DFT results

At the r²SCAN+rVV10 level, Cd2AsBr (space group P2/m) shows an energy of formation of -0.47 eV/atom. At the DFT-r2SCAN level, MgHf2N3 (space group P-3m1) shows an energy of formation of -1.74 eV/atom. At the DFT-r2SCAN level, Si3O6I (space group C2/m) shows an energy of formation of -2.68 eV/atom. According to DFT-r2SCAN, Ti6Si2B (space group P-62m) has an energy of formation of -0.69 eV/atom. At the DFT-HSE06 level, Cd2HfNbO6 (space group R-3) shows an energy of formation of -2.38 eV/atom. According to DFT-HSE06, NiF2 (space group Pbcn) has an energy of formation of -2.47 eV/atom. Experimentally, NiF2 (P42/mnm) has a formation enthalpy of -651.5 kJ/mol (298 K). According to DFT-r2SCAN, La2PtP2 (space group Pnma) has an energy of formation of -1.55 eV/atom. According to rev-vdW-DF2, Rh2Zn (space group R-3m) has an energy of formation of -0.12 eV/atom. According to vdW-DF-cx, WTc2H (space group Immm) has an energy of formation of 0.11 eV/atom. At the r²SCAN+U level, Hf3V4O16 (space group I-42d) shows an energy of formation of -2.90 eV/atom. At the DFT-r2SCAN level, BeSc2Se4 (space group Pnma) shows an energy of formation of -1.64 eV/atom. At the DFT-HSE06 level, ZnSi7P2 (space group P-4m2) shows an energy of formation of -0.12 eV/atom. At the DFT-r2SCAN level, Ti3Be2C4 (space group R-3m) shows an energy of formation of -0.74 eV/atom. At the DFT-r2SCAN level, ZnBeO2 (space group I-42d) shows an energy of formation of -2.26 eV/atom. At the DFT-r2SCAN level, SrLaSe2 (space group P4/mmm) shows an energy of formation of -2.28 eV/atom. At the DFT-r2SCAN level, Ga2GeO5 (space group Pnma) shows an energy of formation of -1.95 eV/atom.